tetragonal LaScIn6 [P4/mmm, tetragonal], (001)-plane biaxial strain: +2.4% by PBEsol → average in-plane stress (tensile positive) 2.490 GPa
rhombohedral K2TaNbO6 [R3m, rhombohedral], (11-20)-plane biaxial strain: -4.5% by r²SCAN → average in-plane stress (tensile positive) -19.38 GPa
ScInAl2O6 [R3], +2% biaxial strain in the (11-20) plane, other dimensions held by PBEsol → average in-plane stress (tensile positive) 7.566 GPa
monoclinic GeSi2N4 [P21/m, monoclinic], (001)-plane biaxial strain: -1.2% by PBEsol → average in-plane stress (tensile positive) -5.087 GPa
monoclinic SnGeSiN4 [Pm, monoclinic], (001)-plane biaxial strain: +2% by PBE → average in-plane stress (tensile positive) 5.228 GPa
monoclinic Hg3S2Se [C2, monoclinic], +2% biaxial (001) strain at constant perpendicular cell length by PBE+D3(BJ) → average in-plane stress (tensile positive) 0.774 GPa
tetragonal Ba2ZrTiO6 [P4/mmm, tetragonal], (001)-plane biaxial strain: -2% by PBE → average in-plane stress (tensile positive) -7.183 GPa
tetragonal MgLa2Ni2 [P4/mbm, tetragonal], (001)-plane biaxial strain: +2% by PBEsol → average in-plane stress (tensile positive) 1.312 GPa
orthorhombic GeSi4C4Sn [Imm2, orthorhombic], +3% biaxial (001) strain at constant perpendicular cell length by PBEsol → average in-plane stress (tensile positive) 9.294 GPa
Na2Hf3Cl8 [R3m], +3% biaxial strain in the (11-20) plane by r²SCAN → average in-plane stress (tensile positive) 1.942 GPa
monoclinic Cu4O2SeS [P2, monoclinic], (001)-plane biaxial strain: -1.5% by PBEsol (remark: doubtful) → average in-plane stress (tensile positive) -1.575 GPa
Ca3Hf3Cd2C2 [P-4m2], +3% biaxial strain in the (001) plane, other dimensions held by r²SCAN → average in-plane stress (tensile positive) 5.172 GPa